According to r2SCAN+rVV10 shifted to the HSE06 gap, ordered W0.5Mo0.5Te1.5Se0.5 (space group P-6m2) has a zero-frequency electronic refractive index of 3.87, a clamped-ion dielectric permittivity ε(∞) of 15.0, an index of refraction at 589 nm of 4.41, an optical birefringence (λ → ∞) of 0.793, a Δn(589 nm) of 0.663 and a direct-transition absorption onset at α = 1 × 10⁴ cm⁻¹ of 1.31 eV.